Formula & Theory & Remark & Result \\
\hline
cubic KMgF₃(100)/cubic ScF₃(110), coincidence cell 3 & r²SCAN+rVV10 & - & ideal work of separation (W_sep) 0.705 J/m2; minimum distance across the interface d_min 1.93 Å; interface dipole barrier -1.92 eV \\
hexagonal Tc(10-11)/rhombohedral InF₃(10-14) & r²SCAN+rVV10 & this method failed a lab check: work of separation & ideal work of separation (W_sep) 1.72 J/m2 \\
tetragonal MgF₂(100) grown on cubic SrN₂O₆(110) & r²SCAN+rVV10 with HSE06 band edges & - & VBO (film relative to the substrate) -1.68 eV; CBO (film relative to the substrate) 2.17 eV \\
orthorhombic W₂C(101)/cubic Ge(111) interface & r²SCAN+rVV10 with HSE06 band edges & this method failed a lab check: a barrier's change between two metals on one substrate & n-SBH 0.517 eV; p-SBH 0.154 eV \\
cubic ZnS(110)/tetragonal InGaP₂(001) [zincblende (100)] & r²SCAN+rVV10 & - & ideal work of separation (W_sep) 0.551 J/m2; minimum distance across the interface d_min 2.26 Å; interface dipole barrier 0.598 eV \\
cubic Ir(100)/cubic C(110), coincidence cell 3 & r²SCAN+rVV10 & this method failed a lab check: work of separation & ideal work of separation (W_sep) 5.42 J/m2 \\
hexagonal NbAu₂(10-11)/antifluorite K₂Te(110) & r²SCAN+rVV10 & this method failed a lab check: work of separation & ideal work of separation (W_sep) 0.836 J/m2 \\
Fm-3m AgBr(111) on P63mc CdS(10-10) & r²SCAN+rVV10 & - & ideal work of separation (W_sep) 0.763 J/m2; minimum distance across the interface d_min 2.42 Å; interface dipole barrier 0.0198 eV \\
trigonal BeF₂(10-10)/orthorhombic Si₂N₂O(010) & r²SCAN+rVV10 & - & ideal work of separation (W_sep) 2.47 J/m2; minimum distance across the interface d_min 1.63 Å; interface dipole barrier 1.94 eV \\
P42/nmc HgI2(001) on P4/nmm SnO(001) & r²SCAN+rVV10 with HSE06 band edges & - & VBO (film relative to the substrate) -1.65 eV; CBO (film relative to the substrate) -0.120 eV \\
body-centered tetragonal In(110)/wolframite NiWO₄(010) & r²SCAN+rVV10 & this method failed a lab check: work of separation & ideal work of separation (W_sep) 0.774 J/m2 \\
cubic InSb(110)/orthorhombic PbBr₂(101), coincidence cell 2 & r²SCAN+rVV10 & - & ideal work of separation (W_sep) 0.498 J/m2; minimum distance across the interface d_min 2.85 Å; interface dipole barrier 0.0555 eV \\
rock-salt MgO(100)/tetragonal InGaAs₂(100) [zincblende (110)], coincidence cell 2 & r²SCAN+rVV10 & - & ideal work of separation (W_sep) 0.374 J/m2; minimum distance across the interface d_min 2.37 Å; interface dipole barrier -0.843 eV \\
F-43m BN(110) on R-3m B(11-20) & r²SCAN+rVV10 & - & ideal work of separation (W_sep) 1.55 J/m2; minimum distance across the interface d_min 1.60 Å; interface dipole barrier -1.11 eV \\
cubic NaF(100) grown on rhombohedral RbPrSe₂(10-14) & r²SCAN+rVV10 with HSE06 band edges & 4f levels left out & VBO (film relative to the substrate) -4.51 eV; CBO (film relative to the substrate) 1.81 eV \\
cubic Li₂Te(110)/cubic Li₂AgSb(100), coincidence cell 3 & r²SCAN+rVV10 & - & ideal work of separation (W_sep) 0.498 J/m2; minimum distance across the interface d_min 2.66 Å; interface dipole barrier 0.202 eV \\
TaSi₃/a-Al₂O₃ & r2SCAN & a learned potential made the glass; this method failed a lab check: effective work function on HfO₂ & eWF 4.15 eV \\
cubic YNiBi(110)/half-Heusler YPtSb(110), coincidence cell 3 & r²SCAN+rVV10 & - & ideal work of separation (W_sep) 1.75 J/m2; minimum distance across the interface d_min 2.69 Å; interface dipole barrier -0.171 eV \\
tetragonal ZnF₂(110)/orthorhombic Ca₂SnO₄(101) & r²SCAN+rVV10 & - & ideal work of separation (W_sep) 1.09 J/m2; minimum distance across the interface d_min 1.88 Å; interface dipole barrier 1.11 eV \\
W(110) on Mo2C(111) (ζ-Fe2N structure) & r²SCAN+rVV10 & - & separation work 4.54 J/m2; W_ad (capped at 2γ_metal) 4.54 J/m2; contact angle 80.8 °; equilibrium interfacial distance d_0 1.76 Å \\
hexagonal GaS(0001) grown on hexagonal MoS₂(0001), coincidence cell 2 & r²SCAN+rVV10 with HSE06 band edges & - & VBO (film relative to the substrate) -0.398 eV; CBO (film relative to the substrate) 0.433 eV \\
1L WS₂ supported on Cd(10-10) & r²SCAN+rVV10 with HSE06 band edges & this method failed a lab check: a barrier's change between two contacts, against spectra & n-SBH 0.496 eV; p-SBH 1.57 eV \\
cubic NaBr(100) grown on cubic KMnF₃(100) & r²SCAN+rVV10 with HSE06 band edges & - & VBO (film relative to the substrate) 0.113 eV; CBO (film relative to the substrate) 0.374 eV \\
Ir(001) on rock salt-structured CaO(001) & r²SCAN+rVV10 with HSE06 band edges & - & n-SBH 2.68 eV \\
cubic ScF₃(110) grown on hexagonal WS₂(0001) & r²SCAN+rVV10 with HSE06 band edges & - & VBO (film relative to the substrate) -6.80 eV; CBO (film relative to the substrate) 0.493 eV \\
Fm-3m NaBr(100) on F-43m ZnTe(100), fit 2 & r²SCAN+rVV10 with HSE06 band edges & - & VBO (film relative to the substrate) -2.70 eV; CBO (film relative to the substrate) 0.599 eV \\
orthorhombic YAlO₃(001) grown on perovskite GdGaO₃(001), coincidence cell 3 & r²SCAN+rVV10 with HSE06 band edges & 4f levels left out & VBO (film relative to the substrate) -0.0678 eV; CBO (film relative to the substrate) 1.46 eV \\
cubic KCl(100) grown on Ruddlesden-Popper Ba₂ZrS₄(001) & r²SCAN+rVV10 with HSE06 band edges & - & VBO (film relative to the substrate) -2.64 eV; CBO (film relative to the substrate) 2.59 eV \\
fcc Al(111)/hexagonal Li₃P(0001) & r²SCAN+rVV10 & this method failed a lab check: work of separation & ideal work of separation (W_sep) 0.717 J/m2 \\
P-3m1 MgI2(0001) on P42/mnm TiO2(100) & r²SCAN+rVV10 with HSE06 band edges & - & VBO (film relative to the substrate) 1.62 eV; CBO (film relative to the substrate) 2.38 eV \\
Fm-3m NbN(100) on Pm-3m NdHg(100) & r²SCAN+rVV10 & - & ideal work of separation (W_sep) 2.08 J/m2; minimum distance across the interface d_min 2.45 Å; contact potential 0.157 eV \\
cubic KZnF₃(100)/orthorhombic Sb₂Se₃(100), coincidence cell 2 & r²SCAN+rVV10 & - & ideal work of separation (W_sep) 0.338 J/m2; minimum distance across the interface d_min 2.54 Å; interface dipole barrier 0.309 eV \\